Simulation summary

Compound; Space group; System; Method; Remark; Result
an isolated pair of neutral Cs atoms; -; lowest electronic state found, relative to the separate atoms; scalar-relativistic Hartree-Fock; not checked against measurements; "interatomic potential at 0.8 Å 846.8 eV; interatomic potential at 0.9 Å 555.8 eV; interatomic potential at 1 Å 375.6 eV; interatomic potential at 1.1 Å 263.2 eV; interatomic potential at 1.2 Å 189.9 eV; interatomic potential at 1.3 Å 139.8 eV"
reaction Ni(acac)* → Ni* + acac* on Ni/Si-terminated NiSi(111); -; acac: acetylacetonate; harmonic transition-state theory on optB88-vdW//rev-vdW-DF2; "the same calculation in rev-vdW-DF2 missed its lab check on barriers; the barrier may be far too high, as the path may not begin at the reactant's lowest pose"; "base-10 logarithm of the forward reaction rate constant in s⁻¹ at 200 °C 5.8; base-10 logarithm of the forward reaction rate constant in s⁻¹ at 300 °C 7.2; base-10 logarithm of the forward reaction rate constant in s⁻¹ at 400 °C 8.2; log10 of the reverse reaction rate per site in s⁻¹ at unit coverages and 300 °C 4.6"
m-hafnia; -; manganese substitutional on hafnium (MnHf), charge -2, spin 5/2, about C1 symmetry, nucleus: Mn with 7 O at 2.09 to 2.44 Å, part of the defect and with the most spin; HSE06; not checked against measurements; "CQ(⁵⁵Mn) 17.0 MHz; nuclear quadrupole coupling asymmetry η 0.26"
gas-phase metathesis HfCl4 + Al(N(CH3)2)3 → Hf(N(CH3)2)Cl3 + Al(N(CH3)2)2Cl; -; -; PBE0-D3(BJ)//ωB97X-D3(BJ); not checked against measurements; H(products) − H(reactants) at 298 K -20.7 kJ/mol
the reaction SiH2I2* → SiH2I* + I* on Si-terminated Mo3Si(110); -; -; optB88-vdW//rev-vdW-DF2; "the same calculation in rev-vdW-DF2 missed its lab check; it probably has a faster way to split"; "forward activation barrier from the adsorbed reactant 0.16 eV; ETS relative to the gas-phase reactant -1.58 eV"
surface-hydroxylated α-Al2O3(0001) with bridge-bonded OH at an areal density of 15.3 nm⁻²; -; "band of the O-H stretch of OH bonded to two Al (the higher in wavenumber of 2 such; 3 modes per cell) at the reacting site before the step O-H* + SiMe3(NMe2) → O-SiMe3* + HNMe2, 1.4 nm² cell"; rev-vdW-DF2; such values missed their lab check in r2SCAN+rVV10; mean harmonic wavenumber weighted by IR intensity 3732 cm-1
SiCl(ads) layer on ZrSi2(021) (Si-term., c < a < b); -; 0.92 nm² cell; RPBE//rev-vdW-DF2; "not checked against measurements; lies above a mixture of thinner and denser layers in rev-vdW-DF2"; adlayer formation energy per adsorbate at 4.4 nm⁻², from SiH4(g), HCl(g) and H2(g) -0.85 eV
Ta on Zr's site beside an adatom of H in free-standing monolayer 1T-ZrS2; -; -; HSE06; such sites, shapes and spins missed their lab check; "net magnetic moment from spin at q = +1 1 μB; nearest-neighbor Ta–S distance in charge state +1 2.41 angstrom; Bader charge of Ta for the defect in charge state +1 2.12 e; nearest-neighbor H–S distance in charge state +1 1.34 angstrom; Δz of H above the outermost atomic plane (q = +1) 1.26 angstrom; Bader charge of H for the defect in charge state +1 0.08 e"
an O vacancy with added 2 F near the interface of amorphous HfO2 on amorphous In2O3; -; 2.0 Å into the amorphous HfO2 from interface 1; HSE06; "one site in one model; the glass itself may hold the carrier; this method missed its lab check"; Fermi level above the amorphous In2O3 VBM at which charge states +1 and 0 have equal formation energy 0.88 eV
Mo (molybdenum); No. 229; Si randomly substituted for Mo, 12.0 per 100 lattice sites; PBEsol; -; "calculated density 9.81 g/cm³; relative volume difference from the pristine crystal with the same number of sites (uncertain by 0.5 percentage points or more) -2.3 %"
Si(100)-(2×1), with one F on each dimer atom; -; etch step (*Si)2(*SiF)Si• + SF6(g) → (*Si)2(*SiF)SiF + SF5(g) (the dangling bond taking F from SF6), 1.18 nm² cell; rev-vdW-DF2//r2SCAN+rVV10; "r2SCAN+rVV10 missed its lab check on barriers; its electronic state is in doubt; semilocal DFT tends to lower or remove radicals' barriers"; energy barrier of the back reaction from the adsorbed products 1.76 eV
wurtzite AlN; P63mc; Cl on N's site, charge +1, spin 1/2, about Cs symmetry, nucleus: Al with 4 N at 1.87 to 1.90 Å, 3.32 Å from the atom with the most spin; r2SCAN on HSE06 geometries; -; "²⁷Al quadrupolar coupling constant -1.75 MHz; ∫(ρ↑ − ρ↓) dV over the atom's Voronoi cell 0.011 electrons"
reaction [W(OH)3(H2O)3]⁺(aq) ⇌ [W(OH)4(H2O)2](aq) + H⁺(aq); -; -; r2SCAN-D4/SMD//B3LYP-D4 with no outer waters and a literature proton hydration energy; "the same calculation in ωB97M-V/SMD missed its lab check; the method's mean absolute error on like measurements is 4.0 log units"; acid dissociation constant (pKa) at 25 °C 2.9
a-InGaZnO4 (cooling rate 270 K/ps); -; "O atom (of a hydroxyl; neighbours Ga at 1.92 Å (which has 5 O), Zn at 2.01 Å (4 O), In at 2.50 Å (5 O); H at 0.971 Å; 0.97 Å from the defect) at interstitial H (charge -1; as a hydroxyl; nearest metals Zn at 2.4 Å, Ga at 2.4 Å, Ga at 2.5 Å, In at 2.7 Å and Zn at 2.7 Å)"; HSE06 ΔSCF on r2SCAN geometries; "a learned potential made the glass; the structure isn't a minimum in HSE06; it may ionize in a larger cell; metals trap two of the electrons, and in HSE06 such forms are almost never as stable as charge +1; without the cell's charged background, about 0.2 eV higher per unit of positive charge"; O 1s core-level binding energy shift relative to the O average in the defect-free film 1.47 eV
an SnS-type monolayer of GeS; -; at -4% biaxial strain, relaxed from a polar start; PBEsol with spin-orbit coupling; not checked against measurements; "valence band maximum relative to the vacuum above (at 0.80 of the way from Γ to X) -3.897 eV; conduction band edge Ec at 0.82 of the Γ–Y distance from the zone center, relative to the vacuum level on the upper side -3.386 eV"
oxygen interstitial (O_i) in the vicinity of the bixbyite In2O3(001)–amorphous Al2O3 interface; -; 1.9 Å into the amorphous Al2O3 from interface 2, bonded to 2 Al + 1 In at charge +2, bonded to 4 Al at charge -2; HSE06; "one site in one model; the defect moves or rebonds away from this site; its depth differs with its charge"; "net spin moment of the cell at charge -1 1 μB; distance from the O atom to its nearest bonded neighbor, Al, in the -1 charge state 1.8 angstrom; q_IAO(O), charge state -1 -0.88 e; maximum on-site spin moment from Hirshfeld partitioning, on O, charge state -1 0.79 μB"
monoclinic zirconium dioxide; No. 14; fluorine–chlorine complex (F_i–Cl_O), charge 0, on the O site with 3 Zr at 2.05 to 2.16 Å, atom: Zr with 6 O at 2.05 to 2.34 Å, 1 F at 2.35 Å and 1 Cl at 2.90 Å, 2.2 Å from the defect; HSE06 ΔSCF on r2SCAN geometries; such values missed their lab check, which had only other elements; Zr 3d binding energy shift with respect to the pristine bulk 0.38 eV
formation of Zn(SiClF2)Cl from ZnCl2 and SiF2 via gas-phase insertion; -; -; CCSD(T)//ωB97X-D3(BJ); -; H(products) − H(reactants) at 298 K -132.0 kJ/mol
bare NiAl(110) surface; -; "surface Ni atom (bonded to 6 Al and 3 Ni, and to S of the adsorbate; 0.2 Å below the adsorbate-free surface's top heavy atom; one of 2 alike) beside reacted SF4 (split into S (on Al and Ni), 2 × F (on Al and Ni) and 2 × F (on Al)), coverage 1.08 per nm²"; r2SCAN ΔSCF on r2SCAN+rVV10 geometries; "its lab check passed, but had no case like this; other products may be lower"; "Ni 2p3/2 core-level binding energy (CLBE, Fermi-level reference, aligned to one measured peak) 852.66 eV; nickel 2p3/2 core-electron binding energy shift (ΔCEBE) from the same level in the substrate -0.21 eV; Ni 2p3/2 CLS in the initial-state approximation, relative to the substrate peak -0.30 eV; ΔBE_final(Ni 2p3/2) vs. substrate peak 0.09 eV"
heavily boron-doped 3C-SiC (F-43m) with 0.926% silicon-site substitution (4.5×10²⁰ cm⁻³); -; periodic array of neutral dopants, at the undoped r2SCAN lattice, no spin-orbit coupling; r2SCAN; the same calculation in HSE06 missed its lab check; "calculated band-gap change ΔEg for jellium hole doping of the pure host to the same carrier concentration 0.011 eV; Drude effective mass of the pure host with as many valence-band holes on a homogeneous negative background 0.683 mₑ; unscreened plasma frequency ħω_p (undoped host, same hole density, compensating jellium) 0.951 eV"
Ru; P63/mmc; step along [0001] on the (10-10) surface, unreconstructed, terrace ending in a close pair of planes, one layer high, from the vicinal (3-1-20) surface with terraces 6.7 Å wide, lowest-energy edge termination in PBEsol, whose least coordinated atom is Ru with 7 neighbours, mean over the Ru atoms with 7 neighbours within 3.15 Å; PBEsol; -; "outward displacement from the bulk position normal to the vicinal surface -0.13 angstrom; average change from bulk in the lengths of bonds to neighboring atoms -2.0 %; centroid of the occupied d-projected DOS with respect to EF -2.55 eV"
aqueous cleavage of the As-O bond of As(OH)2-OAs(OH)2 (a cluster model of the native oxide of a III-V compound of As) by H2O2 (keeping its O-O bond); -; 3 further explicit waters, etchant at 1 mol/L, direct path with no adduct; ωB97M-V/C-PCM//B3LYP-D4; this method missed its lab check; "G_rel of the reactant complex (RC) at 25 °C, with the infinitely separated reactants set to zero 14.6 kJ/mol; Gibbs energy of the transition state relative to the separated reactants (As-O forms, As-O breaks and H transfer, 25 °C) 85.7 kJ/mol; G(product complex) − G(separated reactants) at 25 °C 26.9 kJ/mol"
initially bare TiN(100), after adsorbing 1.4 F per nm²; -; 0.71 nm² cell; r2SCAN+rVV10; from a provisional projection; "initial mean ICOHP of intact Ti–N backbonds, surface Ti later bonded to 1 added F -3.51 eV; mean ICOHP per intact Ti–N back bond in the modified surface, surface Ti carrying 1 added F -2.97 eV"
aqueous cleavage of the Si-Si bond of SiF-Si at a corner of a ten-atom cage cut from silicon and capped with H, as on a (111) face (a cluster model of silicon) by F⁻; -; 3 further explicit waters, etchant at 1 mol/L, associative path; ωB97M-V/C-PCM//B3LYP-D4; this method missed its lab check; "G_rel of the reactant complex (RC) at 25 °C, with the infinitely separated reactants set to zero 44.5 kJ/mol; relative Gibbs energy of intermediate 1 (adduct, 25 °C, separated reactants = 0) 21.0 kJ/mol; Gibbs free energy change at 25 °C from the separated reactants to the second intermediate, with the bond broken and a new group bonded to the central atom 53.5 kJ/mol; ΔG(isolated reactants → IM3) at 25 °C (bond broken and new group on the center in IM3) 51.8 kJ/mol; ΔG_TS4 relative to the sum of the isolated reactants (H transfer, T = 25 °C) 52.9 kJ/mol; G(product complex) − G(separated reactants) at 25 °C -77.9 kJ/mol"
substitutional Ti on one Si site 4.6 Å below the Si-terminated NiSi2(111) surface; -; -; rev-vdW-DF2; -; "signed vertical distance of Ti above the clean slab's top atoms -4.57 angstrom; Ti off-centering distance 0.05 angstrom; nearest-neighbor Ti–Ni distance 2.41 angstrom; nearest-neighbor Ti–Si distance 2.70 angstrom; Bader effective charge of Ti 1.26 e; greatest distance moved by a host atom 0.15 angstrom"
the reaction SiClI3* → SiI3* + Cl* on Co/Si-terminated CoSi(100); -; -; optB88-vdW//rev-vdW-DF2; "the same calculation in rev-vdW-DF2 missed its lab check; an adsorbate has partly split"; forward activation barrier from the adsorbed reactant 1.07 eV
self-supporting (100)-cut sheet of tetragonal anatase (I41/amd) TiO2 made up of 8 layers of cations; -; 2×1 cell, with 4 HCl taken up on each face per 72 Å² cell; r2SCAN+rVV10; not checked against measurements; "bulk-referenced out-of-plane strain between cation planes 1 and 2 (labeled from the surface, two-face average) 5.7 %; bulk-referenced out-of-plane strain between cation planes 2 and 3 (labeled from the surface, two-face average) -3.7 %; bulk-referenced out-of-plane strain between cation planes 3 and 4 (labeled from the surface, two-face average) 3.0 %; bulk-referenced out-of-plane strain between cation planes 4 and 5 (labeled from the surface, two-face average) -2.2 %"
alpha-quartz silicon dioxide; No. 154; vacant silicon site (VSi), net spin 0 μB at charge 0 and 1 μB at charge -1, in a metastable form at charge -1; r2SCAN; "a lower electronic state was found; one charge is never the lowest (negative U); one vibration describes it poorly; from an extrapolated curve; such values missed their lab check"; Huang–Rhys factor for lattice relaxation after the charge-state change 0 → -1, evaluated in charge state -1 200
reaction Nb(N(CH3)2)5(g) + 2 SiH4(g) → NbSi2(s) + 5 CH3NCH2(g) + 13/2 H2(g); -; -; CCSD(T) with measured sublimation enthalpies and rev-vdW-DF2's formation energy of the solid; -; reaction enthalpy ΔH at T = 298 K 3.25 eV
IrSi (iridium monosilicide); No. 62; 0.2 at.% excess Si; RPBE + dilute-defect thermodynamics; "the same calculation in r2SCAN missed its lab check on diffusion in compounds; the perfect crystal would probably distort at 0 K; a lower path may exist; the crystal distorts easily, so it may depend on the cell; may not be converged with the cell's size"; "Q_eff for Ir vacancy-mediated diffusion, ∥ b, 300 °C (E_f + Em) 2.83 eV; Ea = E_f + Em for diffusion along [010] mediated by Si antisite-vacancy pairs at 300 °C, effective value 2.25 eV; effective activation energy for divacancy-mediated diffusion along the b axis at 300 °C (formation + migration) 4.24 eV"
wurtzite AlN co-doped with Mg (16.7% of cation sites) and Ta (8.33% of cation sites); -; (0001) film at -2% biaxial strain, one quasi-random Al36Mg8Ta4N48 cell; PBEsol; not checked against measurements; open-circuit longitudinal sound velocity along the c axis 9.05 km s⁻¹
wurtzite gallium(III) nitride; No. 186; vacancy–phosphorus complex (VN–PN), charge 0, spin 1/2, about Cs symmetry, nucleus: Ga with 4 N at 1.94 to 1.95 Å, 3.2 Å from the atom with the most spin, mean of 2 alike; DD-PBE0 on HSE06 geometries; the isotropic part lacks core polarization; "⁶⁹Ga isotropic hyperfine coupling 45.7 MHz; dipolar hyperfine coupling T(⁶⁹Ga) (A∥ = A_iso + 2T) 2.20 MHz"